{"formula": "bare TiN(100)", "case": "surface Ti atom (bonded to 5 N, and to N of the adsorbate; level with the adsorbate-free surface's top heavy atom; one of 3 alike) beside the adsorbed product of the step Ta(NtBu)(NEt2)3 → Ta(NtBu)(NEt2)2* + NEt2*, coverage 0.86 per nm²", "xc": "r2SCAN ΔSCF on r2SCAN+rVV10 geometries", "remark": "its lab check passed, but had no case like this; the product may have lower forms", "ΔBE(Ti 2p3/2) vs. the substrate peak [eV]": 0.17, "Ti 2p3/2 CLS in the initial-state approximation, relative to the substrate peak [eV]": 0.26, "final-state (screening) contribution to the Ti 2p3/2 binding energy shift from the substrate line [eV]": -0.09}
{"formula": "anatase TiO2(001) hydroxylated to 4.7 terminal OH groups/nm²", "case": "surface Ti atom (bonded to 5 O, and to O of the adsorbate; 1.6 Å below the adsorbate-free surface's top heavy atom; Ti-O 1.69 to 2.60 Å, Ti-adsorbate O 2.02 Å) beside the adsorbed product of the step OH* + MeSO3H → O3SMe* + H2O, 0.78 nm⁻² coverage", "xc": "r2SCAN ΔSCF on r2SCAN+rVV10 geometries", "remark": "its lab check passed, but had no case like this; the real surface's full reconstruction is left out; the product may have lower forms; less sure for a transition metal in a compound", "ΔBE(Ti 2p3/2) vs. the substrate peak [eV]": -0.32, "Ti 2p3/2 CLS in the initial-state approximation, relative to the substrate peak [eV]": -0.63, "final-state (screening) contribution to the Ti 2p3/2 binding energy shift from the substrate line [eV]": 0.31}